Calculated properties

We ran r2SCAN with HSE06 band edges on the point defect Ni_Sn in ordered ZnSn₀.₅Si₀.₅As₂ in I-4 (remark: further charges may be stable) and found that its zero-phonon line for hole capture in charge state -2 is 0.94 eV, its dFC (hole capture, initial charge state -2) is 0.10 eV, its mean phonon energy of the q → q + 1 hole-capture transition with q = -2 is 23 meV, its HR factor S, lower limit (h⁺ capture, charge state -2) is 4.4, its classical barrier ΔEb for non-radiative hole capture in the -2 charge state is 1.70 eV and its free-to-bound emission peak (radiative hole capture, initial q = -2) is 0.83 eV.